Computed values

According to r2SCAN + Boltzmann transport with electron-phonon scattering, B33 NiZr (setting with a shortest and b longest) (remark: this method missed its lab check on Hall coefficients for a constant mean free path; the lattice has imaginary phonons at 295 K in one or more functionals) has a low-field Hall coefficient R0 for H ∥ a at T = 295 K of -3.28 ×10⁻¹⁰ m³/C, an ordinary low-field Hall coefficient RH for B ∥ b at 295 K (negative for electrons) of -1.93 ×10⁻¹⁰ m³/C, an ordinary Hall coefficient R0 in the low-field limit (T = 295 K, H ∥ c, negative for electrons) of -2.85 ×10⁻¹⁰ m³/C, an ordinary RH at 295 K (low-field limit, directional average, negative if electron-like) of -2.69 ×10⁻¹⁰ m³/C and a μ_Hall (295 K, e-ph scattering only, from direction-averaged quantities) of 11 cm²/(V s). At the PBEsol + Boltzmann transport with a constant mean free path level, A15 GaNb3 (r2SCAN lattice parameters and atomic positions) (remark: the same calculation in r2SCAN missed its lab check; the lattice has imaginary phonons at 295 K in one or more functionals; the mean Hall coefficient's sign depends on the scattering that is assumed) shows a low-field Hall coefficient R0 at T = 295 K of -0.979 ×10⁻¹⁰ m³/C.